Simulation summary

RbLuRuH6 (F-43m) by PBEsol+SOC => electron effective mass 0.79 m_e
CaBi2TiO6 (R3) by GGA-PBEsol => electron effective mass 1.45 m_e
ZnY4Se7 (Cm) by PBEsol+U => electron effective mass 0.54 m_e
Zn6SeSTe4 (I222) by r2SCAN+rVV10 => electron effective mass 0.10 m_e
AuHg2BSe2S2 (Pmn2_1) by r²SCAN => electron effective mass 0.21 m_e
Al2CTe (I-42d) by GGA-PBEsol => electron effective mass 0.29 m_e
MgAg2SiSe4 (I-42m) by r²SCAN => electron effective mass 0.17 m_e
Cd6S2Te3Se (P1) by HSE => electron effective mass 0.12 m_e
Na2LiRhH6 (Fm-3m) by DFT-LDA => electron effective mass 0.71 m_e
tricalcium silicate (P-43m) by GGA-PBEsol => electron effective mass 0.44 m_e
Be2SnSiP4 (I-4) by DFT-LDA => electron effective mass 0.33 m_e
CsRbLi2S2 (P4mm) by r2SCAN+D3(BJ) (remark: doubtful) => electron effective mass 0.67 m_e
LuTeF (R-3m) by r²SCAN => electron effective mass 0.39 m_e
Pb2Sn2SeTe3 (R3m) by r²SCAN => electron effective mass 0.19 m_e
BaBi2S6 (P-31m) by TASK => electron effective mass 0.85 m_e
NaSnP (R3m) by GGA-PBEsol => electron effective mass 0.26 m_e
KNaLiSb (R3m) by r²SCAN => electron effective mass 0.17 m_e
Na4Br3I (I-42m) by TASK => electron effective mass 0.45 m_e
MgZn4Se3Te2 (R3m) by DFT-LDA => electron effective mass 0.08 m_e
LiTiRhGe (F-43m) by r²SCAN => electron effective mass 0.79 m_e
Al5P4As (I-4m2) by GGA-PBEsol (remark: doubtful) => electron effective mass 0.34 m_e
In2Al5P3Sb4 (R3m) by r²SCAN (remark: doubtful: the gap is so narrow that the bands may be inverted) => electron effective mass 0.15 m_e
Sn2AsPS6 (R3) by optB88-vdW => electron effective mass 0.43 m_e
K2CaSnO4 (P2/m) by r2SCAN+D3(BJ) => electron effective mass 0.37 m_e
CaTlO6I (P312) by r²SCAN => electron effective mass 0.42 m_e
SrCa5Se6 (C2/m) by GGA-PBEsol (remark: doubtful) => electron effective mass 0.37 m_e
ScBiAl2O6 (R3) by SG4 => electron effective mass 0.58 m_e
Ga4SeS3 (Cm) by HSE06+D3(BJ) (remark: doubtful) => electron effective mass 0.45 m_e
RbKPdBrCl3 (Pm) by vdW-DF2 => electron effective mass 0.94 m_e
Ba3Br5Cl (Amm2) by r2SCAN+D3(BJ)-ATM => electron effective mass 0.58 m_e
Cu2ZnI4 (I-42m) by rMS-RPBEl => electron effective mass 0.26 m_e
BaSnWO6 (P312) by MS-PBEl => electron effective mass 0.70 m_e